First-principles data

With RPBE//rev-vdW-DF2, we obtain for the decomposition of surface-bound N2H4 to surface-bound NH2NH and H on Ir(111) with 2.9 coadsorbed CH2CHCH2 per nm² (supercell area of 1.03 nm²) (remark: not checked against measurements; the layer rearranges into a higher form than its reference, and a lower one may exist) a reaction energy at infinite separation of the adsorbed species of 0.09 eV.